Calculated properties

With DFT (PBEsol), we obtain for Sr₂Sn (Fm3̄m) (remark: without LO-TO splitting) a highest phonon wavenumber at q = 0 (without LO–TO splitting) of 112 cm^-1.
Calculations on TlHSe (P1̄) with PET-MAD-S 1.6+D3(BJ) (machine-learned potential) yield a lowest ω_opt(Γ) (< 0 if imaginary) of 29.05 cm^-1.